Task: estimate the r²SCAN+rVV10 result for W2TeSeS2 (Cm).
Answer: ρ 8.51 g/cm³ and atomization energy per atom 5.31 eV atom⁻¹

Q: What does r²SCAN+U give for Li2VO3 (C2/m)?
A: The ρ is 3.65 g/cm³ and the formation energy ΔEcp relative to the most competing phases is 26 meV per atom.

Task: estimate the r2SCAN meta-GGA result for Mn3Ta2O8 (I4_1/a).
Answer: ρ 7.04 g/cm³, formation energy ΔEcp relative to the most competing phases 22 meV per atom and atomization energy per atom 6.30 eV atom⁻¹

Task: estimate the r²SCAN+rVV10 result for YThAs2 (I4_1/amd).
Answer: ρ 7.58 g/cm³, formation energy ΔEcp relative to the most competing phases 9 meV per atom, atomization energy per atom 5.91 eV atom⁻¹ and total density of states (TDOS) at EF 0.38 per eV per atom

Task: estimate the r2SCAN meta-GGA result for K4HgGa12Sb4P6 (I-43m).
Answer: ρ 4.82 g/cm³, formation energy ΔEcp relative to the most competing phases 59 meV per atom and atomization energy per atom 2.92 eV atom⁻¹

Q: What does DFT (PBEsol) give for Zr2CoAs2 (P63/mmc)?
A: The ρ is 7.70 g/cm³, the formation energy ΔEcp relative to the most competing phases is 55 meV per atom and the total density of states (TDOS) at EF is 0.52 per eV per atom.

Task: estimate the r²SCAN+rVV10 result for HfNbWO6(AsO4) (P2).
Answer: ρ 6.22 g/cm³, formation energy ΔEcp relative to the most competing phases 99 meV per atom and atomization energy per atom 6.29 eV atom⁻¹

Q: What does r²SCAN+D3 give for RhBi2 (Fm-3m)?
A: The ρ is 11.79 g/cm³, the formation energy ΔEcp relative to the most competing phases is 92 meV per atom and the total density of states (TDOS) at EF is 0.57 per eV per atom.
In experiments on RhBi2 (arsenopyrite, P21/c), the density is 11.79 g/cm³ (298 K).

Task: estimate the r2SCAN meta-GGA result for Pt16Sn15S17 (R3).
Answer: ρ 9.74 g/cm³ and atomization energy per atom 4.57 eV atom⁻¹

Task: estimate the r2SCAN meta-GGA result for CuVO3 (R-3c).
Answer: ρ 5.65 g/cm³, formation energy ΔEcp relative to the most competing phases 120 meV per atom, atomization energy per atom 5.21 eV atom⁻¹ and total density of states (TDOS) at EF 0.36 per eV per atom

Q: What does r2SCAN meta-GGA give for ZnBe15O16 (R3m)?
A: The ρ is 3.33 g/cm³, the formation energy ΔEcp relative to the most competing phases is 46 meV per atom and the atomization energy per atom is 6.10 eV atom⁻¹.

Q: What does r2SCAN meta-GGA give for HoPdGa (Pnma)?
A: The ρ is 9.84 g/cm³, the formation energy ΔEcp relative to the most competing phases is -39 meV per atom and the total density of states (TDOS) at EF is 0.53 per eV per atom.